Computed values

Within DFT (r2SCAN), S substituting for Al at the Σ5 (310)[001] symmetric tilt grain boundary in IrAl with the CsCl structure (most compressed Al substitutional site, solute coverage 1/0.85 nm⁻²) (remark: not checked against measurements) is found to have a segregation energy relative to a substitutional site in bulk IrAl (negative = favorable segregation) of -0.98 eV.